{"formula": "underdense amorphous InGaZnO4 of density 4.75 g/cm³", "case": "O atom (bonded to 1 In, 1 Ga and 2 Zn; 3.98 Å from the defect) at interstitial H (charge -1; as H on metal; nearest metals Ga at 1.7 Å, Zn at 1.8 Å, Ga at 3.1 Å, In at 3.4 Å and In at 3.5 Å)", "xc": "LAK on r²SCAN geometries", "remark": "such values missed their lab check; a learned potential made the glass; usually not the lowest form at this charge", "C_Q (e²qQ/h) of ¹⁷O [MHz]": -4.15}